* ε-indium monoselenide, (0001) face, terminated by Se over In: r2SCAN+rVV10 mean specific surface energy 0.13 J/m², E_cleav 16.0 meV/Å², isotropic part of the mean tensile surface stress 0.1 N/m
* Zr0.75Ti0.25Si [Pnma], random alloy: r²SCAN E_mix 27.4 meV/atom, regular-solution interaction parameter 0.292 eV per shared site, theoretical density 5.30 g/cm3, excess volume relative to Vegard's law 0.6 %
* ordered CdTe0.75Se0.25 [P-43m], (100) face, terminated by a half layer of Cd over TeSe, from the bulk band edges: r2SCAN+rVV10 E_vac − E_CBM 4.38 eV
* Ag1 Bi1 P2 S6 [P-1], Bi vacancy: HSE06 trap level Et − Ev (-/3-) 0.76 eV, trap depth Ec − Et (-/3-) 1.16 eV
* La1 Pt1 Si2 [Cmcm], (010) face, terminated by a half layer of La over Si and, on the other side, terminated by a half layer of La over Pt: r²SCAN mean specific surface energy 1.59 J/m², isotropic part of the mean tensile surface stress 1.3 N/m
* MgGa2GeN4 [I-42m], Si on Ga's site: DD-RSH-CAM trap level Et − Ev (+/0) 3.91 eV, trap depth Ec − Et (+/0) 0.03 eV
* monoclinic HfO2 [P21/c], Mg on Hf's site next to a vacancy of O: r²SCAN ΔE relative to the closest pair (lowest found, q = 0, d = 4.87 Å) 0.96 eV, ΔE relative to the closest pair (lowest found, q = 0, d = 4.98 Å) 1.03 eV
* Ca3 Cu2 P4 Zn2 [P-3m1], (0001) face, terminated by Zn over P, from the bulk band edges: HSE06 E_vac − E_CBM 3.18 eV
* W7MoSe16 [P-6m2], W vacancy, site 1a at 0 0 0: r2SCAN+rVV10 with HSE06 band edges ZPL position for hole capture by a center of charge -2 0.97 eV, structural relaxation energy after a defect of charge -2 captures a hole 0.07 eV, luminescence band maximum for radiative capture of a hole by the defect with charge -2 0.91 eV, emission linewidth at room temperature for hole capture by the -2 charge state 0.14 eV
* Nb7B6C3 [Cmmm], (021) surface, ending in Nb over Nb and C and, on the other side, ending in Nb over B: r²SCAN mean specific surface energy 3.48 J/m², isotropic part of the mean tensile surface stress 1.9 N/m
* Nb0.5Mn0.5NiP [Pnma], random alloy: r²SCAN E_form -0.76 eV/atom
* Sr2CuGaO3S [P4/nmm], F on O's site, site 2c at 0.25 0.25 0.57: HSE06 trap level Et − Ev (+/0) 2.04 eV, trap depth Ec − Et (+/0) 0.02 eV